PBEsol ΔSCF on r2SCAN geometries predicts that Y on Zr's site next to Y on Zr's site in monoclinic ZrO2 in P21/c (charge 0, atom: O with 1 O at 1.49 Å, 1 Zr at 2.21 Å and 1 Y at 2.23 Å, 2.2 Å from the defect) (remark: such values missed their lab check; less sure, as charge may have moved towards the hole) has an oxygen 1s core-electron binding energy minus its value at the same site in the defect-free lattice of 2.33 eV and a ΔEB(O 1s) relative to the perfect-crystal O site average of 2.11 eV. r2SCAN ΔSCF on HSE06 geometries predicts that an O atom (bonded to 1 H at 0.97 Å, 1 Ga at 1.83 Å and 1 In at 2.23 Å; bonded to the added H; 2.0 Å into the amorphous InGaZnO4 from the interface) at an O vacancy with added H (charge +3; 2.4 Å into the amorphous InGaZnO4 from the interface) in a stack of amorphous InGaZnO4 capped with amorphous SiO2 (model no. 2) (remark: atoms' shifts narrowly missed their lab check; one small model of the interface; includes a wider rearrangement of the stack; an unsure alignment; atoms move off their sites; the passivant doesn't stay bonded at the defect) has an O 1s binding energy shift relative to the average inside the defect-free amorphous InGaZnO4 of 1.95 eV. r2SCAN ΔSCF gives an O atom (neighbours Ga at 1.81 Å (which has 4 O), Ga at 1.92 Å (5 O), Ga at 2.09 Å (4 O); 2.53 Å from the defect) at an O vacancy with one H 3.0 Å away (charge -1; as H on metal; the missing O was bonded to 3 Ga; the metals nearest to the vacant site are Ga at 1.0 Å, Ga at 1.8 Å, Ga at 2.5 Å, Ga at 3.0 Å and Ga at 3.2 Å) in Ga2O3 (amorphous) (remark: not checked against measurements; a learned potential made the glass; metals trap two of the electrons; includes a lasting rearrangement of the glass; without the cell's charged background, about 0.2 eV higher per unit of positive charge) a XPS chemical shift ΔEb of the O 1s level relative to its mean in the defect-free film of -1.15 eV. HSE06 ΔSCF on r2SCAN+rVV10 geometries predicts that an O atom (in a molecule with no bond to the surface; bonded to C and Hf; accepting an H bond from O) of intact adsorbed Hf(MeCp)2Me(OMe) on hydroxylated α-Al2O3 (0001) facet with bridge-bonded OH at a surface concentration of 15.3/nm² (surface concentration Γ = 0.73 nm⁻²) (remark: not checked against measurements) has a core-level O 1s binding-energy shift (relative to O bonded to C and Hf in gaseous Hf(MeCp)2Me(OMe)) of -0.86 eV. HSE06 ΔSCF on r2SCAN geometries gives an O atom (neighbours Zn at 2.18 Å (which has 5 O), In at 2.18 Å (5 O), In at 2.19 Å (6 O), In at 2.41 Å (5 O); 3.36 Å from the defect) at an O vacancy with one H 2.8 Å away (charge -1; as H on metal; the missing O was bonded to 3 In and 1 Ga; the metals nearest to the vacant site are Ga at 1.4 Å, In at 2.0 Å, In at 2.5 Å, In at 3.6 Å and Ga at 3.9 Å) in a-InGaZnO (In:Ga:Zn = 3:1:1) (remark: not checked against measurements; a learned potential made the glass; metals trap two of the electrons, and in HSE06 such forms are almost never as stable as charge +1; without the cell's charged background, about 0.2 eV higher per unit of positive charge) a XPS chemical shift ΔEb of the O 1s level relative to its mean in the defect-free film of -0.35 eV. LAK ΔSCF on r2SCAN geometries gives an O atom (neighbours Ga at 1.84 Å (which has 4 O), Ga at 1.98 Å (3 O), In at 2.22 Å (6 O); 3.14 Å from the defect) at an O vacancy (charge 0; the missing O was bonded to 1 In and 2 Ga; nearest metals In at 1.8 Å, Ga at 1.8 Å, Ga at 3.0 Å, Ga at 3.1 Å and Ga at 3.5 Å) in amorphous In-Ga mixed oxide with a molar In-to-Ga ratio of 1:5 (remark: not checked against measurements; a learned potential made the glass) a XPS chemical shift ΔEb of the O 1s level relative to its mean in the defect-free film of -0.34 eV. r2SCAN ΔSCF on HSE06 geometries gives an O atom (bonded to 1 C at 1.56 Å and 2 Si at 1.71 to 1.76 Å; 1.8 Å from the defect's centre; 0.8 Å into the amorphous SiO2 from the interface) at a Si dangling bond (backed by three C) (charge +1; 0.6 Å into the 4H-SiC from the interface) in a stack of SiO2 on 4H-SiC(1-100) (remark: atoms' shifts narrowly missed their lab check; one small model of the interface) an O 1s binding energy shift relative to the average inside the defect-free amorphous SiO2 of 1.93 eV. LAK ΔSCF on r2SCAN geometries gives an O atom (neighbours Ga at 1.86 Å (which has 4 O), Ga at 1.88 Å (4 O), Zn at 2.02 Å (4 O), Zn at 2.18 Å (4 O); H at 2.25 Å; 2.25 Å from the defect) at interstitial H (charge -1; as H on metal; nearest metals Zn at 1.7 Å, Ga at 1.9 Å, Zn at 2.1 Å, Ga at 2.4 Å and Zn at 2.9 Å) in a-InGaZnO (In:Ga:Zn = 1:3:6) (remark: not checked against measurements; a learned potential made the glass; usually not the lowest form at this charge; without the cell's charged background, about 0.2 eV higher per unit of positive charge) a XPS chemical shift ΔEb of the O 1s level relative to its mean in the defect-free film of 0.68 eV. PBEsol ΔSCF on HSE06 geometries gives an O atom (bonded to 3 Zn at 1.97 to 2.00 Å and 1 In at 2.27 Å; 4.6 Å from the defect's centre; 3.3 Å into the amorphous InGaZn4O7 from the interface) at an O vacancy with added N (charge +1; 0.2 Å into the amorphous HfO2 from the interface) in a stack of a-HfO2/a-InGaZn4O7 stack (remark: atoms' shifts narrowly missed their lab check; one small model of the interface) an O 1s binding energy shift relative to the average inside the defect-free amorphous InGaZn4O7 of -0.11 eV, an O 1s binding energy shift due to initial-state effects, relative to the line averaged over the interior of the amorphous InGaZn4O7 before the defect is introduced of 0.00 eV and a core-hole screening part of the oxygen 1s XPS peak shift from the mean position inside the defect-free amorphous InGaZn4O7 layer of -0.11 eV. PBEsol ΔSCF on HSE06 geometries gives an O atom (bonded to 2 Si at 1.61 to 1.70 Å with an angle of 161°; 1.7 Å from the defect's centre; at the Si0.5Ge0.5/SiO2 interface at the channel's lower face) at a Si dangling bond (backed by one Ge, one O and one Si) (charge -1; at the Si0.5Ge0.5/SiO2 interface at the channel's lower face) in a stack of HfO2/SiO2 on (001) Si0.5Ge0.5 coherently strained to silicon (remark: atoms' shifts narrowly missed their lab check; one small model of the interface; the alloy is an ordered stand-in) an EB(O 1s) − mean EB(O 1s, interior of defect-free a-SiO2 on the upper channel face) of -2.07 eV, an O 1s shift, initial-state part, relative to the mean line inside the defect-free amorphous SiO2 on the upper face of the channel of -0.80 eV and a relaxation (final-state) component of the O 1s BE shift with respect to the mean line in the undefected amorphous SiO2 on the channel's upper face of -1.27 eV. r2SCAN ΔSCF on HSE06 geometries gives an O atom (bonded to 3 In at 2.06 to 2.19 Å and 1 Zn at 2.13 Å; 3.3 Å from the defect's centre; 5.1 Å into the amorphous InGaZnO4 from the interface) at an O vacancy with added N (charge -1; 2.5 Å into the amorphous InGaZnO4 from the interface) in a stack of amorphous Al2O3 on amorphous InGaZnO4 (remark: atoms' shifts narrowly missed their lab check; one small model of the interface; includes a wider rearrangement of the stack) an O 1s binding energy shift with respect to the same atom without the defect of 0.03 eV. r2SCAN ΔSCF on HSE06 geometries predicts that an O atom (bonded to 4 La at 2.30 to 3.02 Å; 2.8 Å from the defect's centre; 3.0 Å into the amorphous La2O3 from the interface) at an O vacancy (charge 0; 3.5 Å into the amorphous La2O3 from the interface) in a stack of a-La2O3/a-HfO2 stack (remark: atoms' shifts narrowly missed their lab check; one small model of the interface; includes a wider rearrangement of the stack; atoms move off their sites; the atoms were relaxed in a higher electronic state) has an O 1s binding energy shift with respect to the same atom without the defect of -0.26 eV. PBEsol ΔSCF on r2SCAN+rVV10 geometries predicts that an O atom (in C4H13N2OZr; bonded to H and Zr; accepting an H bond from O) of the adsorbed product of the step O-Zr(NMe2)3* + H2O → O-Zr(NMe2)2(OH)* + HNMe2 (earlier: Zr(NMe2)4 binds at O-H and loses NMe2 as HNMe2) on hydroxylated hexagonal La2O3(0001), with 10.0 OH per nm² (coverage 0.83 per nm²) (remark: not checked against measurements; one of several forms of this termination; the surface is metastable, as it has a lower form; the product may have lower forms; a little less sure, as it converged slowly) has a ΔBE(O 1s) vs. gas-phase H2O (reference O bonded to 2 H) of -5.57 eV. r2SCAN ΔSCF on r2SCAN+rVV10 geometries predicts that an O atom (in C6H15O3Ti; bonded to C and Ti) of the adsorbed product of the step O-Ti(OiPr)3* + H2O → O-Ti(OH)(OiPr)2* + iPrOH (earlier: Ti(OiPr)4 binds at O-H and loses OiPr as iPrOH) on hydroxylated monoclinic HfO2(-111), with 2.3 terminal OH and 2.3 bridging OH per nm² (coverage 0.76 per nm²) (remark: not checked against measurements; the product may have lower forms) has an O 1s BE shift vs. O bound to C and Ti in TTIP vapor of -0.02 eV, an initial-state part of the O 1s shift (relative to O bonded to C and Ti in gaseous Ti(OiPr)4) of 0.93 eV and a final-state (screening) part of the O 1s shift (relative to O bonded to C and Ti in gaseous Ti(OiPr)4) of -0.95 eV. PBEsol ΔSCF on HSE06 geometries predicts that an O atom (bonded to 1 H at 1.00 Å and 3 Ga at 1.97 to 2.20 Å; bonded to the added H; 3.2 Å into the amorphous InGa3Zn2O8 from the interface) at Ti on Ga's site with added H (charge +2; 2.7 Å into the amorphous InGa3Zn2O8 from the interface) in a stack of amorphous HfO2 on amorphous InGa3Zn2O8 (remark: atoms' shifts narrowly missed their lab check; one small model of the interface; includes a wider rearrangement of the stack) has an O 1s binding energy shift relative to the average inside the defect-free amorphous InGa3Zn2O8 of 0.89 eV, an O 1s binding energy shift due to initial-state effects, relative to the line averaged over the interior of the amorphous InGa3Zn2O8 before the defect is introduced of 0.54 eV and a core-hole screening part of the oxygen 1s XPS peak shift from the mean position inside the defect-free amorphous InGa3Zn2O8 layer of 0.35 eV. HSE06 ΔSCF gives an O atom (bonded to 1 Si at 1.61 Å and 1 Hf at 2.02 Å with an angle of 149°; 3.3 Å from the defect's centre; 0.2 Å into the amorphous SiO2 from the interface) at interstitial O (charge 0; 0.3 Å into the amorphous HfO2 from the interface) in a stack of a-HfO2/a-SiO2 stack (remark: atoms' shifts narrowly missed their lab check; one small model of the interface; a lower structure may be missing; includes this model's interface dipole) an O 1s binding energy shift relative to the average inside the defect-free amorphous HfO2 of 0.26 eV.